Calculated properties

Compound & Space group & Method & L* & a* (CIELAB colour) & CIELAB b* & CIE 1976 a,b chroma \\
\hline
Pt$_5$Pd$_6$Hf & Immm & DFT-r2SCAN & 85 & 0.00 & 5 & 5 \\